First-principles data

According to r2SCAN+rVV10, GeTaWS₇ (P1, no. 1) has a mean atomic volume of 22.4 Å^3/atom.
At the DFT (r2SCAN) level, YFeRhGe₂ (yttrium iron rhodium germanide) (P4/nmm, no. 129) shows a magnetic moment per atom of 0.55 μB/atom.